Computed values

Crystal  Theory  Remark  Reaction energy (each species adsorbed separately) [eV]
NO* + * → N* + O* on W(110), with * a surface site  RPBE//rev-vdW-DF2  not checked against measurements  -3.25